tetragonal Ga4BAs5 (space group I-4m2, No. 119) (on the lattice of Ga4BP5) was studied in mBJ, where its calculated bandgap equals 0.9 eV.